Computed values

α-AlF3(01-12) with an added AlF3 monomer, reaction Al(OiPr)* + F* + iPrOH(g) → Al(OiPr)2* + HF(g) at the added Al atom (originally bonded to 5 F), 1.92 nm² cell
functional: RPBE//r2SCAN+rVV10
remark: not checked against measurements
reaction energy of the ligand's uptake: 0.67 eV